Simulation summary

HISS gives a (100)-oriented surface of yttrium silver sulfide (YAgS2) in C2 (film thickness 10.0 Å) a theoretical Eg^dir of 3.228 eV. DFT-HSE06 gives the (100) surface of Ga2BN2P in Imm2 (4.8 Å film) a theoretical Eg^dir of 1.706 eV.